DFT results

- rock-salt magnesium sulfide (space group No. 225), neutral magnesium-site vacancy, at the Mg-rich extreme: r2SCAN unrelaxed formation energy E_f 6.39 eV, change in total magnetization 0.0 μ_B
- ordered Zr0.25Ti0.75N (space group No. 221), neutral nitrogen-site vacancy, 1b lattice site, (x, y, z) = (0.5, 0.5, 0.5), N-rich chemical potential limit: r2SCAN unrelaxed formation energy E_f 3.14 eV, change in total magnetization 0.0 μ_B
- Co2 Pd1 Se12 Ta4 (space group No. 12), neutral tantalum-site vacancy, Ta-rich chemical potentials, position 4i, (x, y, z) = (0.25, 0, 0.59): r2SCAN+rVV10 unrelaxed formation energy E_f 5.16 eV
- Ti4Ni2O (space group Fd-3m), neutral O vacancy, O-rich: r2SCAN unrelaxed formation energy E_f 6.35 eV, change in total magnetization 0.0 μ_B